Q: What does TASK on r2SCAN geometries give for O-doped InSb (F-43m, 4.5×10²⁰ cm⁻³, 3.12% of Sb sites substituted) (ordered doping with neutral centers, lattice parameters constrained to undoped r2SCAN+rVV10 values, excluding spin-orbit coupling) (remark: not checked against measurements; its carriers are neither clearly free nor bound; the conduction band edge is ill-defined)?
A: The energy of the lowest split conduction-band-edge level in the doped crystal relative to the undoped edge is -0.857 eV, the CB-edge spectral weight in the lowest split level is 48 %, the change in energy on doping of the second-lowest level arising from the conduction band edge splitting is 0.481 eV, the Bloch spectral weight of the next-to-lowest level of the split CB edge is 40 %, the ΔE on doping (3rd-lowest sublevel of the split CB edge) is 1.503 eV and the spectral weight of the third-lowest CBM-derived level is 8 %.

Q: What does r2SCAN on r2SCAN+rVV10 geometries give for 2H-MoSe<sub>2</sub> (P63/mmc) with a substitutional Br_Se density of 3.2×10²⁰ cm⁻³ (1% of the Se sublattice) (layered crystal in bulk form, neutral dopant superlattice, r2SCAN+rVV10 cell parameters of the undoped host, SOC excluded) (remark: not checked against measurements)?
A: The lowest majority-spin CBM sublevel shift (doped minus undoped) is -0.072 eV, the spectral weight (lowest level of the split CB edge, majority spin) is 63 %, the doping-induced shift of the second-lowest majority-spin CBM sublevel is 0.017 eV and the majority-spin spectral weight of the second-lowest level of the split bottom of the conduction band is 31 %.